Calculated properties

trigonal Ca<sub>3</sub>Bi<sub>2</sub>Sb in P-31m, neutral native antimony interstitial (Sb<sub>i</sub>), 36 atoms per supercell, pure elements as reference | GGA-PBEsol (remark: doubtful) | formation energy 0.6 eV
Y3TiGa12 in P4/mmm, neutral N interstitial, 32-atom cell | HSE | density of states within about 0.4 eV of the Fermi level 0.346 states/eV per atom